First-principles data

Task: estimate the r2SCAN+D3(BJ) result for AsOF [Pna2₁] ([001] axis strained uniaxially by +3%).
Answer: unit-cell parameter a 5.905 angstrom, unit-cell edge length b 7.719 angstrom, cell length c 4.456 angstrom, volumetric mass density 3.595 g cm⁻³, mean nearest-neighbour distance 1.769 angstrom and shortest O–neighbor distance in the first coordination shell 1.774 angstrom

Q: What does PBEsol+DMFT give for stannite-type CuMn2InSe4 [I-42m]?
A: The largest screened d-shell local moment in the paramagnetic phase is 4.809 Bohr magnetons and the maximum equal-time d-shell moment is 4.829 Bohr magnetons.